Calculated properties

[PBE0-D3(BJ)/SMD//B3LYP-D4 with 12 explicit outer waters] ligand exchange between [MoO4]²⁻ and H3PO4 in water (yielding [MoO3(HPO4)]²⁻ + H2O), ligand, in any protonation state: phosphate (remark: not checked against measurements, and ωB97M-V/SMD's mean absolute error on binding constants is 2.5 log units): base-10 logarithm of the equilibrium constant at 25 °C = 2.0
[PBE0-D3(BJ)/SMD//B3LYP-D4 with 12 explicit outer waters] ligand exchange between [Ti(PO4)(OH)3(H2O)]²⁻ and H3PO4 in water (yielding [Ti(HPO4)2(OH)2(H2O)]²⁻ + H2O), ligand, in any protonation state: phosphate (remark: not checked against measurements, and ωB97M-V/SMD's mean absolute error on binding constants is 2.5 log units): base-10 logarithm of the equilibrium constant at 25 °C = 5.3
[PBE0-D3(BJ)/SMD//B3LYP-D4 with 12 explicit outer waters] the aqueous equilibrium [Ge(H3SiO4)(OH)4]⁻ + H4SiO4 ⇌ [Ge(H3SiO4)2(OH)3(H2O)]⁻, ligand, in any protonation state: silicate (remark: not checked against measurements, and ωB97M-V/SMD's mean absolute error on binding constants is 2.5 log units): base-10 logarithm of the equilibrium constant at 25 °C = -0.2
[ωB97M-V/SMD//B3LYP-D4 with no outer waters] solution-phase equilibrium C7H6O3 + [Hf(OH)2(H2O)6]²⁺ ⇌ [Hf(C7H4O3)(H2O)6]²⁺ + 2 H2O (solvent: water), ligand, in any protonation state: salicylate (remark: not checked against measurements, and ωB97M-V/SMD's mean absolute error on binding constants is 9.3 log units): base-10 logarithm of the equilibrium constant at 25 °C = 5.3, standard molar Gibbs energy of reaction at 25 °C = -30.0 kJ mol⁻¹
[ωB97M-V/C-PCM//B3LYP-D4 with no outer waters] complex formation in water (C2H4O2 + [TiO(C2H3O2)(OH)3(H2O)]²⁻ → [TiO(C2H3O2)2(OH)2]²⁻ + 2 H2O), ligand, in any protonation state: acetate (remark: not checked against measurements, and ωB97M-V/SMD's mean absolute error on binding constants is 9.3 log units): base-10 logarithm of the equilibrium constant at 25 °C = 9.2
[LC-ωPBE-D3(BJ)/SMD//B3LYP-D4 with no outer waters] complex formation in water (C2H6O2 + [Ge(OH)6]²⁻ → [Ge(C2H4O2)(OH)4]²⁻ + 2 H2O), ligand, in any protonation state: ethylene glycol (remark: not checked against measurements, and ωB97M-V/SMD's mean absolute error on binding constants is 9.3 log units): base-10 logarithm of the equilibrium constant at 25 °C = 4.1